Simulation summary

- Si(001)-(2×1)-H surface with the in-plane lattice strained +3.0% from its unstrained value, neutral Al atom on Si's site, surface cell area 2.51 nm²: r²SCAN+rVV10 mean Al–host bond length ⟨d⟩ at a site in the outermost atomic layer 2.53 Å, average Al–host bond length for Al in the second atomic layer 2.48 Å, mean length of the Al atom's bonds to the host (in the third atomic layer (between the dimer rows)) 2.48 Å, mean length of the Al atom's bonds to the host (in the third atomic layer (under a dimer row)) 2.45 Å, mean length of the Al atom's bonds to the host (in the fourth atomic layer (between the dimer rows)) 2.47 Å, mean length of the Al atom's bonds to the host (in the fourth atomic layer (under a dimer row)) 2.43 Å